Calculated properties

formula, space group, system, theory, strain energy per atom [meV atom⁻¹], tension-positive uniaxial stress [GPa]
wurtzite magnesium selenide, P6_3mc, "+1.5% [11-20] uniaxial strain, lateral dimensions fixed", DFT-LDA, 1.263, 1.074